DFT results

Formula; Space group; Case; Functional; Remark; Result
Ba2OsInO6; Fm-3m; -; HSEsol; "not the ground state; without LO-TO splitting"; highest optical phonon frequency at Γ 840 cm^-1
CuPbAsO4; P-1; -; DFT (r2SCAN); -; V/N 15 Å^3/atom
monoclinic K4H2ClBr; No. 10; at 6 gigapascals; hybrid DFT (HSE06); without LO-TO splitting; highest optical phonon frequency at Γ 828 cm^-1
Pb2Si3C4Ge; I-4m2; -; TM; -; formation energy 0.7 eV atom⁻¹
Na2TlInBr4; P2/m; -; GW (G0W0@r2SCAN); -; calculated min. direct gap 4.348 eV
monoclinic Ag3Cd2BiO6; No. 12; under biaxial strain of -3% in the (010) plane, other dimensions fixed; MACE-MPA-0 (machine-learned potential); -; "strain energy per atom 22.43 meV atom⁻¹; ⟨σ∥⟩ (tension positive) -7.693 GPa"
cubic FeNi2Ge; No. 225; -; DFT-PBEsol; -; V/N 11 Å^3/atom
Cs4Au2SbAs; Amm2; -; AK13; -; "ε∞ (isotropic average) 5.321; n_avg (long-wavelength limit, mean over directions) 2.307"
rhombohedral Ga4InAl2N7; No. 160; -; PBEsol0; -; calculated min. direct gap 3.609 eV
orthorhombic ordered Ga0.75Al0.25P0.25As0.75; No. 25; -3% isotropic strain within the (001) plane; DFT (r2SCAN); -; calculated energy band gap 1.3 eV
RbLi2YCl6; R-3; -; HSE06+BSE; -; "ground-state direct-exciton binding energy 1.994 eV; lowest dipole-allowed exciton energy 5.063 eV; index of refraction n at a wavelength of 589 nm accounting for electron-hole attraction 1.734"
Rb2NbSeBr4Cl; I4mm; -; r2SCAN+D3(BJ)-ATM; -; "ε∞ (isotropic average) 3.957; n_avg (long-wavelength limit, mean over directions) 1.989"